Task: estimate the ωB97M-V//r2SCAN+rVV10 result for HfI₄ adsorbed on α-cristobalite SiO₂(101) with a mixed termination of 2.4 trimethylsiloxy and 2.4 OH nm⁻² (molecularly adsorbed at 0.61 per nm²) (remark: not checked against measurements; distant slab atoms move, so it may depend on the cell's size; one of several forms of this termination).
Answer: adsorption energy (negative if bound) -0.69 eV